Computed values

Within HSE06 hybrid DFT, Al3Se2S (C2/m) (chemically ordered, C2/m) (remark: doubtful: it includes the strain energy of another functional's geometry) is found to have a ΔE relative to the Immm configuration of 2.312 meV atom⁻¹.
B2 IrAl (Pm-3m) (+3% uniaxial deformation along [110], cell otherwise fixed) was studied in r2SCAN meta-GGA, where its calculated electronic band gap equals 0.00 eV.
Within DFT (PBEsol), KAgF2 (Pmma) is found to have a formation energy of -1.74 eV/atom.
Within MACE-MPA-0 (machine-learned potential), A15 Mo3Sn (Pm-3n) is found to have a K0 of 269 GPa.
MnN2Se2 (P-3m1) ((0001)-plane biaxial strain: -1.5%) was studied in r2SCAN+rVV10, where its strain perpendicular to the (0001) plane equals 0.600 %.
Within r2SCAN meta-GGA, Ta10Nb3 (P-1) (at 12 gigapascals) is found to have a DOS near EF (about ±0.4 eV) of 1.210 states/eV per atom.
Within PET-OMat-S (machine-learned potential), Mn2CuCd (F-43m) is found to have a modulus of rigidity (Hill average) of 25.91 GPa, a Young's modulus (Voigt–Reuss–Hill average) of 70.52 GPa, a C11 of 90.11 GPa, a C12 of 81.80 GPa, a C44 of 67.73 GPa and a Poisson's ratio (Voigt–Reuss–Hill average) of 0.361.
Within r2SCAN meta-GGA, zinc-blende magnesium telluride (-4.5% uniaxial deformation along [111], cell otherwise fixed) is found to have a mean distance to the closest neighbouring atom of 2.743 Å, a minimum distance from Te to its nearest neighbors of 2.743 Å and a first-shell Te bond distance (max.) of 2.762 Å.
Zr6AlSi (P-6m2) was studied in PET-OMAD-S (machine-learned potential), where its cell volume per atom equals 19.8 Å3/atom.
C4H7I2NTe2 (Cc) was studied in r2SCAN meta-GGA, where its K0 equals 8 GPa.
Within SevenNet-0+D3(BJ) (machine-learned potential), ZnIn2Se4 (R3m) is found to have a modulus of rigidity (Hill average) of 8.97 GPa, a Young's modulus (Voigt–Reuss–Hill average) of 24.97 GPa, a C11 of 61.07 GPa, a C12 of 34.90 GPa, a C13 of 24.29 GPa and a C33 of 58.57 GPa.
SnGeSe2 (Pmn21) was studied in r2SCAN+rVV10, where its ρ equals 5.722 g/cm³ and its mean distance to the closest neighbouring atom equals 2.653 Å.
Within DFT (PBEsol), MnPb4 (Fmmm) (-1% biaxial strain in the (001) plane) (remark: not the ground state) is found to have a total magnetic moment per atom of 0.00 μB/atom.
Cu2MnSiS3Se (Cm) (cell parameters taken from Cu2CdSiS3Se) was studied in PBEsol+SOC, where its total magnetic moment per atom equals 0.62 μB/atom.
Within DFT (PBEsol), Ga4Al3As7 (R3) (at 6 gigapascals) is found to have an average electron effective mass of 0.32 mₑ.
Within r2SCAN+SOC, HfTa3C3Si (R3m) is found to have a calculated electronic band gap of 0.00 eV.